Calculated properties

We ran r²SCAN+rVV10 on 1L-antimony triiodide/1L-PbFI and found that its interface dipole is 0.015 eV.
When FeCoGa$_{2}$ (P4/mmm, no. 123) is calculated with DFT-r2SCAN (remark: The state that began with all its spins parallel has reversed spins on Co, and lies 1.4 meV per spin above this order in r2SCAN, which is far less than spins in those directions do in the model. So its spins don't follow the model, and none of these values can be relied on), the Neel temperature is 371 K, the mean field temperature is 480 K, the Curie Weiss temperature is -655 K, the fastest magnon speed is 100 km/s and the slowest magnon speed is 35 km/s.
We ran DFT-r2SCAN on berthierite (FeSb2S4) (Pnma) and found that its Curie Weiss temperature is -156 K.
We ran G₀W₀@PBE on Ru$_{2}$Ge$_{3}$ (P-4c2, no. 116) (geometry optimized with r2SCAN) and found that its theoretical least direct gap is 0.58 eV. In experiments on it, the band gap is 0.34 eV (tetragonal (high-temperature), high-temperature phase, from resistivity, resistivity vs temperature).
We ran r²SCAN+SOC on Rb$_{3}$PbMn$_{2}$Br$_{9}$ (P-3m1, no. 164) and found that its magnetic anisotropy constant is 0.0075 MJ/m³ and its magnetic anisotropy energy is 0.012 meV per magnetic atom.
When CsKMnBr$_{4}$ (P2$_{1}$/m, no. 11) is calculated with r²SCAN+SOC, the orbital moments (spins along b, Mn) is 0.015 μB and the orbital moments (spins along [1 0 0.54], Mn) is 0.014 μB.
When Y$_{12}$Co$_{6}$Pb (Im-3, no. 204) is calculated with DFT-r2SCAN, the magnon bandwidth is 337 meV.
We ran r²SCAN+SOC on CB electrons in Bi$_{2}$Ge$_{3}$Te$_{6}$ (R-3m, no. 166) (remark: The undoped crystal's own electrons and holes change the coefficient by 10 μV/K or more up to 10¹⁹ per cm³ at 300 K, up to 10¹⁹ at 600 K and up to 10²⁰ at 900 K, and the second set's often at heavier doping and lower temperature too. Those values, of which some even have their sign reversed, hang on the gap, and on giving electrons and holes the same relaxation time. r2SCAN usually makes a gap too narrow. HSE06 gives these bands a gap of 0.19 eV) and found that its Seebeck coefficient at 600 K (doping 1e+18 per cm³) is 137 μV/K and its Seebeck coefficient at 600 K (doping 1e+19 per cm³) is 62 μV/K.
We ran r²SCAN+rVV10 with HSE06 band edges on Gd on Ag's site in Ag2In2TeSe3 (C2) (in the growth that favours it most) (remark: further charges may be stable) and found that its formation energy with Fermi level at valence band top (charge +2) is 0.71 eV, its formation energy with Fermi level at valence band top (charge +1) is 1.59 eV and its formation energy with Fermi level at valence band top (charge 0) is 2.50 eV.
When Cs$_{3}$RbAu$_{2}$P$_{2}$ (Pm, no. 6) is calculated with r²SCAN+rVV10, the field gradient Vzz (Au) is -60.5 ×10²¹ V/m² and the field gradient's asymmetry (Au) is 0.04.
When V$_{2}$IrPd (P4/mmm, no. 123) is calculated with DFT-r2SCAN, the field gradient Vzz (Ir) is 8.10 ×10²¹ V/m² and the field gradient's asymmetry (Ir) is 0.00.
When the $\mathrm{Sr_{i}}$ defect in Sr$_{2}$TaN$_{3}$ (Cmc2$_{1}$, no. 36) (at the chemical potential limit most favorable to the defect) is calculated with r²SCAN with HSE06 band edges (remark: further charges may be stable), the formation energy with Fermi level at valence band top (charge +2) is -0.92 eV.
We ran HSE06+SOC on electrons in Heusler LiAg2In (Fm-3m) and found that its Seebeck coefficient at 900 K (doping 1e+18 per cm³) is 1 μV/K, its Seebeck coefficient at 900 K (doping 1e+19 per cm³) is 1 μV/K, its Seebeck coefficient at 900 K (doping 1e+20 per cm³) is 1 μV/K and its Seebeck coefficient at 900 K (doping 1e+21 per cm³) is 1 μV/K.
When Ta$_{2}$MoFe (P4/mmm, no. 123) is calculated with DFT-r2SCAN (remark: With all its spins parallel, the crystal lies 7.2 meV per spin above this order in r2SCAN, which is far less than in the model. So its spins don't follow the model, and none of these values can be relied on), the Curie Weiss temperature is 210 K.
When Fe$_{2}$ZnC (R-3m, no. 166) is calculated with r²SCAN+SOC, the orbital moments (spins along c, Fe) is 0.018 μB and the orbital moments (spins along a, Fe) is 0.031 μB.
When GeVO$_{4}$ (I-4, no. 82) (300 K) is calculated with r²SCAN+U, the median speed (heat carriers) is 2.9 km/s.
We ran DFT-r2SCAN on a-Fe$_{59}$B$_{32}$Hf$_{9}$ (remark: a learned potential made the glass; the density missed its lab check) and found that its Young's modulus is 166.401 GPa, its mean coordination by solid-angle shells is 11.610 and its mean bond length by solid-angle shells is 2.451 Å.
We ran DFT-r2SCAN on Au-197 Mossbauer data on BaAu$_{2}$Al$_{3}$ (Cmcm, no. 63) and found that its quadrupole splitting (Au) is -0.67 mm/s, its field gradient Vzz (Au) is -6.19 ×10²¹ V/m² and its field gradient's asymmetry (Au) is 0.40.
We ran r²SCAN+SOC on Ca$_{3}$FeN$_{3}$ (P6$_{3}$/m, no. 176) and found that its orbital moments (spins along c, N) is 0.007 μB and its orbital moments (spins along a, Fe) is 0.025 μB.
We ran DFT-r2SCAN on Ba2GeSi3O10 (P21) and found that its rms displacement along one axis at 0 K (Ba) is 0.039 Å, its rms displacement along one axis at 0 K (Ge) is 0.037 Å, its rms displacement along one axis at 0 K (Si) is 0.043 Å and its rms displacement along one axis at 0 K (O) is 0.062 Å.
We ran r²SCAN+rVV10 shifted to the HSE06 gap on Rb2AuO2 (I4/mmm) and found that its onset of direct absorption at 10 per μm is 2.09 eV and its direct absorption at 589 nm is 11 per μm.
We ran r²SCAN+rVV10 on the sodium fluoride (001) (rock salt structure)–gallium(010) interface and found that its spacing is 3.11 Å.
When La$_{4}$GaN$_{2}$ (Cmcm, no. 63) is calculated with DFT-r2SCAN, the nearest neighbours (La–N) is 2.51 Å and the nearest neighbours (La–Ga) is 3.04 Å.
When Au-197 Mossbauer data on Sc$_{5}$Co$_{4}$Au (P4/mmm, no. 123) is calculated with DFT-r2SCAN, the quadrupole splitting (Au) is -2.44 mm/s, the field gradient Vzz (Au) is -23.0 ×10²¹ V/m² and the field gradient's asymmetry (Au) is 0.00.